Q: What does DD-RSH-CAM give for Ba-site Ir in tetragonal perovskite barium titanium oxide (remark: the perfect host is probably unstable at 0 K; this charge state isn't settled)?
A: The distance from the Ir atom to its nearest neighbour, O (charge -1) is 2.04 Å and the displacement of the Ir atom from the lattice site (charge -1) is 1.69 Å.